{"formula": "orthorhombic Al1 Ca2 Mn1 Se5", "sg": "Cmc21", "xc": "r2SCAN", "magnetic moment [μB per atom]": 0.44}